Simulation summary

Q: What does DD-PBE0 on HSE06 geometries give for Cᵢ in cubic diamond (C) (charge +1, spin 1/2, about D2 symmetry, nucleus: C with 4 C at 1.52 to 1.54 Å, 4.64 Å from the atom with the most spin, mean of 4 alike)?
A: The isotropic HFCC for ¹³C is 3.21 MHz, the anisotropic ¹³C HFC A_aniso (A∥ = A_iso + 2A_aniso) is 0.47 MHz and the N↑ − N↓ in the atom's Voronoi cell is 0.004 electrons.

Task: estimate the PBEsol on HSE06 geometries result for Al_Si in 4H-SiC (4H polytype, charge 0, spin 1/2, on the hexagonal site of Si, about C1 symmetry, nucleus: C with 4 Si at 1.89 to 1.90 Å, 6.07 Å from the atom with the most spin) (remark: the cell is far too small for this state; sensitive to the k-mesh; rough, as it's sensitive to the k-mesh).
Answer: isotropic HFCC for ¹³C 1.95 MHz and anisotropic ¹³C HFC A_aniso (A∥ = A_iso + 2A_aniso) 3.74 MHz

Task: estimate the HSE06 result for C on O's site next to C on Si's site in alpha-quartz SiO2 [P3221] (charge +1, spin 1/2, about C1 symmetry, nucleus: C with 2 O at 1.28 Å and 1 C at 1.45 Å, part of the defect, 1.45 Å from the atom with the most spin).
Answer: isotropic HFCC for ¹³C -16.6 MHz, anisotropic ¹³C HFC A_aniso (A∥ = A_iso + 2A_aniso) 8.39 MHz, N↑ − N↓ in the atom's Voronoi cell 0.097 electrons, atomic s spin population ρs (PAW sphere) -0.001 electrons and atomic p spin population ρp (PAW sphere) 0.036 electrons

Task: estimate the HSE06 result for a C_Si-C_Si pair in β-Si₃N₄ [P6₃/m] (charge -1, spin 1/2, about C1 symmetry, nucleus: C with 3 N at 1.45 to 1.47 Å, part of the defect and with the most spin) (remark: this charge is never the stable one).
Answer: isotropic HFCC for ¹³C 257 MHz, anisotropic ¹³C HFC A_aniso (A∥ = A_iso + 2A_aniso) 73.8 MHz, N↑ − N↓ in the atom's Voronoi cell 0.649 electrons, atomic s spin population ρs (PAW sphere) 0.048 electrons and atomic p spin population ρp (PAW sphere) 0.385 electrons